Computed values

With transition-state theory on r²SCAN+rVV10, we obtain for the reaction Mo(NtBu)2(NMe2)* + H2 → MoH(NtBu)(NHtBu)(NMe2)* on methylated amorphous SiO2 (a model of SiOCH), with 2.8 Si-CH3 and 1.4 OH per nm², carrying the product of O-H* + Mo(NtBu)2(NMe2)2 → O-Mo(NtBu)2(NMe2)* + HNMe2 (1.45 nm² cell, gas at 10 Pa) (remark: not checked against measurements; one patch of a glass that a learned potential made; the product can fall back, so it assumes a further step that takes 1 s; the reference surface relaxed to a lower form; the slab may have a lower form; with estimated vibrations) a common logarithm of the net per-site reaction rate in s⁻¹ at 150 °C, competition from other reactions ignored of -14.5, a common logarithm of the net per-site reaction rate in s⁻¹ at 250 °C, competition from other reactions ignored of -11.5, a common logarithm of the net per-site reaction rate in s⁻¹ at 350 °C, competition from other reactions ignored of -11.2 and a common logarithm of the net per-site reaction rate in s⁻¹ at 450 °C, competition from other reactions ignored of -11.3.
Calculations on the reaction WOCl4 → WOCl3* + Cl* at a full inhibitor layer of butanethiol (bound by BuSH → C4H9* + S* + ½ H2; 2.7 per nm²) on pristine W(110) (at a gas pressure of 10 Pa, in a 1.48 nm² simulation cell) with transition-state theory on r²SCAN+rVV10 (remark: not checked against measurements; an unconfirmed saddle; each molecule is taken to wait as the bound ion; the adsorbed precursor is ionized, so this holds only at about one per cell; the inhibitors move aside, over an unknown barrier; the product can fall back, so it assumes a further step that takes 1 s; the top may be a constrained point on the way into the layer; with estimated vibrations) yield a common logarithm of the net per-site reaction rate in s⁻¹ at 250 °C, competition from other reactions ignored of 4.0, a common logarithm of the net per-site reaction rate in s⁻¹ at 400 °C, competition from other reactions ignored of 3.4 and a common logarithm of the net per-site reaction rate in s⁻¹ at 550 °C, competition from other reactions ignored of 0.3.
Calculations on the reaction SiH2Cl2 → SiH2Cl* + Cl* on amorphous Al2O3 with 7.2 OH per nm² (1.11 nm² cell, gas at 10 Pa) with transition-state theory on rev-vdW-DF2//r²SCAN+rVV10 (remark: this method missed its lab check on sticking probabilities; a product has no bond to the surface, and might desorb; includes a surface proton's move; one patch of a glass that a learned potential made; other bonds change too; the product can fall back, so it assumes a further step that takes 1 s; the slab has a lower form; with estimated vibrations) yield a common logarithm of the net per-site reaction rate in s⁻¹ at 150 °C, competition from other reactions ignored of -6.1, a common logarithm of the net per-site reaction rate in s⁻¹ at 250 °C, competition from other reactions ignored of -7.6, a common logarithm of the net per-site reaction rate in s⁻¹ at 350 °C, competition from other reactions ignored of -8.6 and a common logarithm of the net per-site reaction rate in s⁻¹ at 450 °C, competition from other reactions ignored of -9.3.
With transition-state theory on optB88-vdW//r²SCAN+rVV10, we obtain for the reaction [C6H15O3Si]* + Ru(tmm)(CO)3 → [C6H15O3Si]Ru(tmm)(CO)2* + CO (Ru(tmm)(CO)3 = tricarbonyl(trimethylenemethane)ruthenium) at a full inhibitor layer of trimethoxy(propyl)silane (bound by Si(nPr)(OMe)3 → SiC6H15O3* + ½ H2; 1.9 per nm²) on pristine Ru(0001) (at a gas pressure of 10 Pa, in a 1.57 nm² simulation cell) (remark: not checked against measurements; an unconfirmed saddle; the separated products may be too high; with estimated vibrations) a common logarithm of the net per-site reaction rate in s⁻¹ at 150 °C, competition from other reactions ignored of -15.0, a common logarithm of the net per-site reaction rate in s⁻¹ at 250 °C, competition from other reactions ignored of -12.4 and a common logarithm of the net per-site reaction rate in s⁻¹ at 350 °C, competition from other reactions ignored of -10.6.
With transition-state theory on r²SCAN+rVV10, we obtain for the reaction [C11H19O2]* + Ru(EtCp)2 → EtCp* + [C11H19O2]Ru(EtCp) (Ru(EtCp)2 = bis(ethylcyclopentadienyl)ruthenium) at a full inhibitor layer of 2,2,6,6-tetramethyl-3,5-heptanedione (enol) (bound by Hthd + NH2* → C11H19O2* + NH3; 1.7 per nm²) on a-Si3N4 slab terminated by NH2 (4.3 nm⁻²) and NH (4.3 nm⁻²) (at a gas pressure of 10 Pa, in a 1.16 nm² simulation cell) (remark: not checked against measurements; from a constrained structure, not a true saddle; its edge-sharing tetrahedra may be unusually reactive; one patch of a glass that a learned potential made; the final products' energy is unknown; the slab has a lower form; with estimated vibrations) a common logarithm of the net per-site reaction rate in s⁻¹ at 150 °C, competition from other reactions ignored of -118.3, a common logarithm of the net per-site reaction rate in s⁻¹ at 250 °C, competition from other reactions ignored of -96.0 and a common logarithm of the net per-site reaction rate in s⁻¹ at 350 °C, competition from other reactions ignored of -80.8.
Calculations on the reaction SiMe3(NMe2) → SiMe3* + NMe2* (with further changes of bonds; SiMe3(NMe2) = (dimethylamino)trimethylsilane) on hydroxylated m-HfO2(-111) (2.3 terminal OH/nm², 2.3 bridging OH/nm²) (at a gas pressure of 10 Pa, in a 1.31 nm² simulation cell) with transition-state theory on ωB97M-V//r²SCAN+rVV10 (remark: r2SCAN+rVV10 missed its lab check on sticking probabilities; a lower path may exist; other bonds change too; with estimated vibrations) yield a common logarithm of the net per-site reaction rate in s⁻¹ at 150 °C, competition from other reactions ignored of -3.3, a common logarithm of the net per-site reaction rate in s⁻¹ at 250 °C, competition from other reactions ignored of -3.3, a common logarithm of the net per-site reaction rate in s⁻¹ at 350 °C, competition from other reactions ignored of -3.2 and a common logarithm of the net per-site reaction rate in s⁻¹ at 450 °C, competition from other reactions ignored of -3.2.
Calculations on the reaction [C2H5O]* + MoCl5 → Cl* + [C2H5O]MoCl4 at a full inhibitor layer of ethanol (bound by EtOH → C2H5O* + ½ H2; 6.7 per nm²) on clean (100)-oriented TiN surface (at a gas pressure of 10 Pa, in a 1.78 nm² simulation cell) with transition-state theory on optB88-vdW//r²SCAN+rVV10 (remark: not checked against measurements; each molecule is taken to wait as the bound ion; from a constrained structure, not a true saddle; the adsorbed precursor is ionized, so this holds only at about one per cell; the separated products may be too high; with estimated vibrations) yield a common logarithm of the net per-site reaction rate in s⁻¹ at 250 °C, competition from other reactions ignored of -9.7, a common logarithm of the net per-site reaction rate in s⁻¹ at 400 °C, competition from other reactions ignored of -7.7 and a common logarithm of the net per-site reaction rate in s⁻¹ at 550 °C, competition from other reactions ignored of -6.7.
With transition-state theory on rev-vdW-DF2//r²SCAN+rVV10, we obtain for the reaction O-H* + MoO2Cl2 → O-MoO2Cl* + HCl at a full inhibitor layer of butylphosphonic acid (bound by BuPO3H2 + OH* → PC4H10O3* + H2O; 4.5 per nm²) on hydroxylated monoclinic ZrO2(-111) with 4.5 bridging OH nm⁻² (at a gas pressure of 10 Pa, in a 1.33 nm² simulation cell) (remark: not checked against measurements; from a constrained structure, not a true saddle; the final products' energy is unknown; the reference layer relaxed to a lower form; with estimated vibrations) a common logarithm of the net per-site reaction rate in s⁻¹ at 250 °C, competition from other reactions ignored of -32.4, a common logarithm of the net per-site reaction rate in s⁻¹ at 400 °C, competition from other reactions ignored of -25.6 and a common logarithm of the net per-site reaction rate in s⁻¹ at 550 °C, competition from other reactions ignored of -21.2.